formula; symmetry; case; method; remark; result; experiment
Ba3As5PN8O6; No. 1; -; r2SCAN; -; effective mass of electrons 0.46 mₑ; -
Ga7P4N3; No. 160; -; PBEsol; without LO-TO splitting; highest Γ-point phonon frequency 594 cm^-1; -
AgAlSe2; P-4m2; +0.75% biaxial strain in the (001) plane; PET-OMAD-S (machine-learned potential); -; "average lattice thermal conductivity at 300 K 1.954 W/mK; κ_lat ⊥ c at 300 K 2.271 W/mK; lattice thermal conductivity parallel to c (300 K) 1.322 W/mK; lattice thermal conductivity (κ_xx + κ_yy + κ_zz)/3 at 300 K with one isotope per element 1.966 W/mK"; -
Cs2KAlCl6; No. 225; -; HSE06; -; "theoretical density 2.934 g/cm3; mean nearest-neighbor separation 2.698 Å; a-axis lattice constant 10.72 Å; average Al-site bond length (6 nearest neighbors) 2.334 Å"; -
Bi2O2Se; I4/mmm; +2% biaxial strain in the (100) plane; HISS; without LO-TO splitting; highest Γ-point phonon frequency 442 cm^-1; -
wurtzite-derived Mg2PN3; -; (100) in-plane biaxial strain of +2%; PBEsol; -; "total energy per atom referenced to zero strain 7.389 meV/atom; mean biaxial stress (tension positive) 5.591 GPa"; -
Ti3AuN; No. 221; (001) in-plane biaxial strain of +1%; HSE06; -; atomic volume 13.9 Å³ per atom; -
BeCd2ZnS4; No. 160; uniaxially strained by -1.2% along [11-20]; PBEsol; -; "total energy per atom referenced to zero strain 0.593 meV/atom; uniaxial stress (tension positive) -0.774 GPa"; -
B3 beryllium telluride; -; uniaxially strained by -2.25% along [110]; PBEsol; -; "total energy per atom referenced to zero strain 4.033 meV/atom; uniaxial stress (tension positive) -2.501 GPa"; -
CsKTe; No. 131; -; PBEsol+D3(BJ); -; ΔE_f -0.98 eV per atom; -
silver thioaluminate; No. 33; P = 4 GPa; PBEsol; -; "lowest optical-branch frequency at the BZ center (negative for an imaginary mode) 29.25 cm^-1; average ε_∞ 6.199; directionally averaged long-wavelength refractive index 2.490"; AgAlS2 (chalcopyrite, I-42d) at ambient pressure: refractive index 2.3
Sr6Te4SSe; C2/m; -; r2SCAN+D3(BJ)-ATM; -; atomic volume 34.3 Å³ per atom; -